Simulation summary

When Zn–I bond cleavage in adsorbed ZnI on Mo(110), leaving Zn* and I* is calculated with rev-vdW-DF2, the Zn-I distance in the transition state (breaking bond) is 3.47 Å, the magnitude of the transition state's imaginary frequency (rigid slab) is 29 cm-1, the net Bader charge on the adsorbate in the transition state is -0.41 e and the zero-point correction to the forward barrier is 0.00 eV.